{"formula": "O_i defect in amorphous In-Ga oxide, cation ratio In:Ga = 2:1", "case": "electron chemical potential at the CBM, ½O₂ as the reservoir", "xc": "r²SCAN", "remark": "a learned potential made the glass; not checked against measurements, and a related check on crystals missed", "standard deviation of the site-dependent formation energy for the charge state q = 0 [eV]": 0.18, "standard deviation of the site-dependent formation energy for the charge state q = -2 [eV]": 0.32}
{"formula": "interstitial Cl in amorphous InGaZnO4 (cooled at 270 K/ps)", "case": "Fermi level at the conduction band minimum, against ½Cl2", "xc": "HSE", "remark": "a learned potential made the glass; not checked against measurements", "standard deviation of the site-dependent formation energy for the charge state q = -1 [eV]": 0.40}
{"formula": "interstitial H in amorphous In-Ga-Zn oxide (In:Ga:Zn = 1:1:4)", "case": "Fermi level at the conduction band minimum, against ½H2", "xc": "DD-PBE0", "remark": "a learned potential made the glass; not checked against measurements; some of its traps are shallow in r2SCAN, and may ionise in a larger cell", "standard deviation of the site-dependent formation energy for the charge state q = -1 [eV]": 0.44}
{"formula": "H_O (one H on an O site) in amorphous In-Ga-Zn oxide with In:Ga:Zn = 5:1:3", "case": "Fermi level at E_c, μ referenced to ½E[O₂] and ½E[H₂]", "xc": "HSE", "remark": "a learned potential made the glass; not checked against measurements", "standard deviation of the site-dependent formation energy for the charge state q = +1 [eV]": 0.37}
{"formula": "H_O (one H on an O site) in amorphous In-Ga-Zn oxide with In:Ga:Zn = 3:1:1", "case": "Fermi level at E_c, μ referenced to ½E[O₂] and ½E[H₂]", "xc": "HSE06 (relaxed in HSE06)", "remark": "a learned potential made the glass; not checked against measurements", "standard deviation of the site-dependent formation energy for the charge state q = +1 [eV]": 0.44}
{"formula": "O interstitial in amorphous In-Ga-Zn-O (In:Ga:Zn = 2:1:2)", "case": "electron chemical potential at the CBM, ½O₂ as the reservoir", "xc": "HSE", "remark": "a learned potential made the glass; not checked against measurements, and a related check on crystals missed", "standard deviation of the site-dependent formation energy for the charge state q = 0 [eV]": 0.20, "standard deviation of the site-dependent formation energy for the charge state q = -2 [eV]": 0.34}
{"formula": "V_O filled by one H in amorphous In-Ga-O, In:Ga = 1:5", "case": "Fermi level at E_c, μ referenced to ½E[O₂] and ½E[H₂]", "xc": "HSE06 (relaxed in HSE06)", "remark": "a learned potential made the glass; not checked against measurements", "standard deviation of the site-dependent formation energy for the charge state q = +1 [eV]": 0.37}
{"formula": "a-In₂O₃ with interstitial H", "case": "electron chemical potential at the CBM, ½H₂ as the reservoir", "xc": "HSE", "remark": "a learned potential made the glass; not checked against measurements", "standard deviation of the site-dependent formation energy for the charge state q = +1 [eV]": 0.24, "standard deviation of E_form across sites for q = -1 (only the hydride included at q = -1) [eV]": 0.30}
{"formula": "F interstitial in amorphous In-Ga-Zn-O (In:Ga:Zn = 4:2:3)", "case": "electron chemical potential at the CBM, ½F₂ as the reservoir", "xc": "HISS", "remark": "a learned potential made the glass; not checked against measurements", "standard deviation of the site-dependent formation energy for the charge state q = -1 [eV]": 0.52}
{"formula": "H interstitial in amorphous In-Ga-Zn-O (In:Ga:Zn = 1:4:1)", "case": "electron chemical potential at the CBM, ½H₂ as the reservoir", "xc": "HISS", "remark": "a learned potential made the glass; not checked against measurements; some of its traps are shallow in r2SCAN, and may ionise in a larger cell", "standard deviation of the site-dependent formation energy for the charge state q = -1 [eV]": 0.35}
{"formula": "Cl on O's site in amorphous In-Ga oxide (In:Ga = 1:2)", "case": "Fermi level at the conduction band minimum, against ½Cl2 and ½O2", "xc": "r²SCAN", "remark": "a learned potential made the glass; not checked against measurements; some of its traps are shallow in r2SCAN, and may ionise in a larger cell", "standard deviation of the site-dependent formation energy for the charge state q = -1 [eV]": 0.60}
{"formula": "F on O's site in amorphous In-Ga-Zn oxide (In:Ga:Zn = 2:2:1)", "case": "Fermi level at the conduction band minimum, against ½F2 and ½O2", "xc": "HSE", "remark": "a learned potential made the glass; not checked against measurements; some sites trap no further electrons", "standard deviation of the site-dependent formation energy for the charge state q = +1 [eV]": 0.26}
{"formula": "chlorine incorporated in place of oxygen in an amorphous In-Zn-O network (In-to-Zn ratio of 1 to 1)", "case": "Fermi level at E_c, μ referenced to ½E[Cl₂] and ½E[O₂]", "xc": "HSE06 (relaxed in HSE06)", "remark": "a learned potential made the glass; not checked against measurements; some sites trap no further electrons", "standard deviation of the site-dependent formation energy for the charge state q = +1 [eV]": 0.35}
{"formula": "interstitial Cl in amorphous In-Ga-Zn oxide (In:Ga:Zn = 2:3:1)", "case": "Fermi level at the conduction band minimum, against ½Cl2", "xc": "HSE", "remark": "a learned potential made the glass; not checked against measurements", "standard deviation of the site-dependent formation energy for the charge state q = -1 [eV]": 0.47}
{"formula": "O_i defect in amorphous Ga-Zn oxide, cation ratio Ga:Zn = 1:5", "case": "electron chemical potential at the CBM, ½O₂ as the reservoir", "xc": "r²SCAN", "remark": "a learned potential made the glass; not checked against measurements, and a related check on crystals missed", "standard deviation of the site-dependent formation energy for the charge state q = 0 [eV]": 0.13, "standard deviation of the site-dependent formation energy for the charge state q = -2 [eV]": 0.19}
{"formula": "fluorine incorporated in place of oxygen in an amorphous In-Ga-O network (In-to-Ga ratio of 1 to 1)", "case": "Fermi level at E_c, μ referenced to ½E[F₂] and ½E[O₂]", "xc": "HSE", "remark": "a learned potential made the glass; not checked against measurements; some sites trap no further electrons", "standard deviation of the site-dependent formation energy for the charge state q = +1 [eV]": 0.26}
{"formula": "an O vacancy holding two H in amorphous In-Ga-Zn oxide (In:Ga:Zn = 1:3:6)", "case": "Fermi level at the conduction band minimum, against ½O2 and ½H2", "xc": "DD-PBE0", "remark": "a learned potential made the glass; not checked against measurements", "standard deviation of the site-dependent formation energy for the charge state q = +2 [eV]": 0.19, "standard deviation of the site-dependent formation energy for the charge state q = 0 [eV]": 0.40}
{"formula": "an O vacancy holding one H in amorphous Ga-Zn oxide (Ga:Zn = 1:1)", "case": "Fermi level at the conduction band minimum, against ½O2 and ½H2", "xc": "HSE06 (relaxed in HSE06)", "remark": "a learned potential made the glass; not checked against measurements", "standard deviation of the site-dependent formation energy for the charge state q = +1 [eV]": 0.38}
{"formula": "Cl interstitial in amorphous In-Ga-Zn-O (In:Ga:Zn = 5:1:6)", "case": "electron chemical potential at the CBM, ½Cl₂ as the reservoir", "xc": "HISS", "remark": "a learned potential made the glass; not checked against measurements", "standard deviation of the site-dependent formation energy for the charge state q = -1 [eV]": 0.41}
{"formula": "H_O (one H on an O site) in amorphous In-Ga-Zn oxide with In:Ga:Zn = 1:3:2", "case": "Fermi level at E_c, μ referenced to ½E[O₂] and ½E[H₂]", "xc": "HISS", "remark": "a learned potential made the glass; not checked against measurements; some of its traps are shallow in r2SCAN, and may ionise in a larger cell", "standard deviation of the site-dependent formation energy for the charge state q = -1 [eV]": 0.56}
{"formula": "Cl interstitial in amorphous In-Ga-Zn-O (In:Ga:Zn = 1:2:1)", "case": "electron chemical potential at the CBM, ½Cl₂ as the reservoir", "xc": "HSE06 (relaxed in HSE06)", "remark": "a learned potential made the glass; not checked against measurements", "standard deviation of the site-dependent formation energy for the charge state q = -1 [eV]": 0.60}
{"formula": "fluorine incorporated in place of oxygen in an amorphous In-Zn-O network (In-to-Zn ratio of 1 to 2)", "case": "Fermi level at E_c, μ referenced to ½E[F₂] and ½E[O₂]", "xc": "HSE", "remark": "a learned potential made the glass; not checked against measurements; some sites trap no further electrons", "standard deviation of the site-dependent formation energy for the charge state q = +1 [eV]": 0.29}
{"formula": "a-InGaZnO (In:Ga:Zn = 10:1:1) with one O atom replaced by Cl", "case": "Fermi level at E_c, μ referenced to ½E[Cl₂] and ½E[O₂]", "xc": "HSE", "remark": "a learned potential made the glass; not checked against measurements; the sites that gave a value needn't be typical; some sites trap no further electrons; some of its traps are shallow in r2SCAN, and may ionise in a larger cell", "standard deviation of the site-dependent formation energy for the charge state q = -1 [eV]": 0.57}
{"formula": "O vacancy binding two H atoms in amorphous In-Ga-Zn-O (In:Ga:Zn = 3:1:2)", "case": "Fermi level at E_c, μ referenced to ½E[O₂] and ½E[H₂]", "xc": "HISS", "remark": "a learned potential made the glass; not checked against measurements", "standard deviation of the site-dependent formation energy for the charge state q = +2 [eV]": 0.49, "standard deviation of the site-dependent formation energy for the charge state q = 0 [eV]": 0.41}